| crystal | symmetry | case | theory | result |
|---|---|---|---|---|
| Hf₂PtCu | P4/mmm | - | GGA-PBE | lattice constant a 3.309 Å; lattice constant c 6.494 Å; density 14.38 g/cm³; mean distance to the nearest neighbour 2.838 Å; shortest distance between two atoms 2.828 Å |
| TiVSi₄ | P2₁/m | Mo_V center, 1/4 substitution | GGA-PBE | lattice constant a 6.879 Å; lattice constant b 3.578 Å; lattice constant c 6.980 Å; mean distance from the doped site to its 10 nearest neighbours 2.666 Å; change in volume per atom 0.976 % |
| Ti₃MoRuCo | P4mm | +0.5% biaxial strain in the (001) plane | GGA-PBE | lattice constant a 3.093 Å; lattice constant c 9.195 Å |
| Zn₃Ti₂Ge₃ | C2/m | Li_Zn center (next to 6 Ge, 4 Ti and 2 Zn), 1/9 substitution | GGA-PBEsol | lattice constant a 9.335 Å; lattice constant b 3.713 Å; lattice constant c 7.481 Å; mean distance from the doped site to its 12 nearest neighbours 2.774 Å; change in volume per atom -0.184 % |